[RPBE] fcc Ir (Fm-3m), Ru on Ir's site (remark: the same calculation in PBEsol missed its lab check): isotropic elastic dipole (positive for lattice expansion) = -1.6 eV